Computed values

- C10H16O4S2 (P-1): r²SCAN+rVV10 E_above_hull 146 meV per atom, E_coh 4.46 eV per atom, ρ_calc 1.55 g/cm^3
- Y3Pt2Zn3 (P-62m): r2SCAN meta-GGA interband contribution to ε2 at 3 eV 9.5, interband contribution to ε2 at 5 eV 6.8
- O6 Pb1 Pt1 Te1 (P-31c, No. 163): HSE06 hybrid DFT computed Eg (direct) 3.28 eV, computed Eg (with SOC) 3.06 eV, computed SOC-corrected minimum direct gap 3.14 eV
- Mo2 O8 Zr1 (P-3m1, No. 164): r2SCAN meta-GGA closest Mo–O contact distance 1.70 Å, closest Zr–O contact distance 2.08 Å
- La4P2Cl3 (P-3m1): r²SCAN+rVV10 reflectance at 450 nm 19 %, reflectance at 550 nm 10 %, reflectance at 633 nm 9 %, reflectance at 650 nm 15 %
- Br2 Gd2 Pt1 (R-3m, No. 166): r²SCAN+rVV10 saturation magnetisation μ_0M_s 1.26 T, spin polarization at the Fermi level -41 %
- At1 Cs1 O8 S2 (C2/m, No. 12): r2SCAN meta-GGA enthalpy of formation -1.35 eV per atom
- Ca1 Fe1 O12 P4 (C2/c, No. 15): r²SCAN+U closest P–O contact distance 1.47 Å, closest Fe–O contact distance 2.04 Å, closest Ca–O contact distance 2.24 Å